| compound | symmetry | theory | result |
|---|---|---|---|
| LaMg2H7 | P41212 | r2SCAN | average La Bader charge 1.85 e; average Mg Bader charge 1.69 e; average H Bader charge -0.75 e |
| Y$_{6}$CN$_{2}$S$_{3}$ | No. 12 | r2SCAN | average Y Bader charge 1.84 e; average C Bader charge -2.36 e; average N Bader charge -2.03 e; average S Bader charge -1.53 e |
| Li$_{2}$Rb$_{3}$F$_{6}$ | No. 69 | r2SCAN | average Rb Bader charge 0.90 e; average Li Bader charge 0.91 e; average F Bader charge -0.75 e |
| Hg$_{4}$Ni | No. 229 | r2SCAN | average Ni Bader charge 0.11 e; average Hg Bader charge -0.03 e |
| V$_{2}$CuAg$_{2}$BaO$_{8}$ | No. 2 | r2SCAN | average Ag Bader charge 0.70 e; average Ba Bader charge 1.65 e; average Cu Bader charge 1.28 e; average V Bader charge 2.21 e; average O Bader charge -1.10 e |
| AuCu$_{2}$GeS$_{4}$ | No. 121 | r2SCAN | average Cu Bader charge 0.60 e; average Au Bader charge 0.24 e; average Ge Bader charge 1.34 e; average S Bader charge -0.70 e |
| Al$_{2}$PdCa | No. 63 | r2SCAN | average Ca Bader charge 1.37 e; average Pd Bader charge -3.07 e; average Al Bader charge 0.85 e |
| Al$_{6}$AgTi | No. 187 | r2SCAN | average Ti Bader charge 0.91 e; average Ag Bader charge -1.03 e; average Al Bader charge 0.02 e |
| Ga$_{2}$Fe$_{2}$CaC | No. 123 | r2SCAN | average Ca Bader charge 1.33 e; average Fe Bader charge 0.33 e; average Ga Bader charge -0.37 e; average C Bader charge -1.26 e |
| ordered Hf$_{0.5}$Zr$_{0.5}$Ag$_{2}$ | No. 123 | r2SCAN | average Hf Bader charge 1.52 e; average Zr Bader charge 1.46 e; average Ag Bader charge -0.75 e |
| EuNi2P2 | I4/mmm | r2SCAN | average Eu Bader charge 1.37 e; average Ni Bader charge 0.03 e; average P Bader charge -0.72 e |
| C10H14MnO12 | C2/c | r2SCAN+U+rVV10 | average Mn Bader charge 1.62 e; average H Bader charge 0.40 e; average C Bader charge 0.78 e; average O Bader charge -1.25 e |
| NiTi$_{2}$ | No. 227 | r2SCAN | average Ti Bader charge 0.98 e; average Ni Bader charge -1.93 e |
| Ga$_{3}$Pd | No. 63 | r2SCAN | average Pd Bader charge -0.90 e; average Ga Bader charge 0.30 e |
| Sn$_{2}$Co$_{4}$ScGe$_{4}$ | No. 121 | r2SCAN | average Sc Bader charge 1.60 e; average Co Bader charge -0.40 e; average Sn Bader charge 0.31 e; average Ge Bader charge -0.15 e |
| USr$_{2}$Li$_{3}$S$_{6}$ | No. 12 | r2SCAN | average Li Bader charge 0.91 e; average Sr Bader charge 1.53 e; average U Bader charge 2.18 e; average S Bader charge -1.33 e |
| Cs2HgSn3Se8 | P212121 | r2SCAN+rVV10 | average Cs Bader charge 0.82 e; average Hg Bader charge 0.37 e; average Sn Bader charge 1.25 e; average Se Bader charge -0.72 e |
| Pd$_{2}$Ni$_{2}$Ti$_{2}$HfAs$_{4}$ | No. 6 | r2SCAN | average Hf Bader charge 1.66 e; average Ti Bader charge 1.46 e; average Ni Bader charge -0.16 e; average Pd Bader charge -0.42 e; average As Bader charge -0.86 e |
| RhZn2In | I4/mmm | r2SCAN | average Rh Bader charge -0.78 e; average Zn Bader charge 0.14 e; average In Bader charge 0.50 e |
| MgScY$_{2}$ | No. 44 | r2SCAN | average Mg Bader charge -1.18 e |
| Ba2Ir3CuSb4 | P-4m2 | r2SCAN | average Ba Bader charge 1.27 e; average Ir Bader charge -1.07 e; average Cu Bader charge -0.01 e; average Sb Bader charge 0.17 e |
| MgCr$_{3}$S$_{6}$O$_{24}$ | No. 146 | r2SCAN+U | average Mg Bader charge 1.80 e; average Cr Bader charge 2.08 e; average S Bader charge 4.14 e; average O Bader charge -1.37 e |
| GaNi$_{9}$Co$_{2}$ | No. 123 | r2SCAN | average Co Bader charge 0.24 e; average Ni Bader charge -0.10 e; average Ga Bader charge 0.43 e |
| Zn$_{5}$Co$_{6}$Hf | No. 65 | r2SCAN | average Hf Bader charge 1.42 e; average Co Bader charge -0.28 e; average Zn Bader charge 0.05 e |